## Al2MoO6 [P-31m]
PBEsol results
Debye temperature (elastic): 917.1 K

## Ag7Cu [I4/mmm]
SevenNet-l3i5 (machine-learned potential) results
remark: without LO-TO splitting
top zone-centre optical mode: 164 cm^-1